According to transition-state theory on rev-vdW-DF2//r²SCAN+rVV10 (no better than guessing on published processes), the initial uptake of HfCl4 after the inhibitor iodoethane (100 Pa; a full layer wherever it stays) on bare W(110) versus amorphous Si3N4 with surface densities of 4.3 nm⁻² NH2 and 4.3 nm⁻² NH (under 10 Pa of precursor) (remark: this method missed its lab check on sticking probabilities; first steps on ideal surfaces, not a film's selectivity; one patch of a glass that a learned potential made; the limits are for a further step that takes 1 s or no time; the slab has a lower form; this approach missed its lab check on selectivity; uptake on Si3N4 may be too high; uptake on W(110) is rough) has a lower limit of log10 of the uptake-rate ratio W(110)/Si3N4 at 150 °C of -17.9, a lower limit of log10 of the uptake-rate ratio W(110)/Si3N4 at 250 °C of -17.9, a lower limit of log10 of the uptake-rate ratio W(110)/Si3N4 at 350 °C of -17.9, a log10(uptake rate on W(110) / uptake rate on Si3N4) at 150 °C, upper limit of -5.0, a log10(uptake rate on W(110) / uptake rate on Si3N4) at 250 °C, upper limit of -4.9 and a log10(uptake rate on W(110) / uptake rate on Si3N4) at 350 °C, upper limit of -4.8.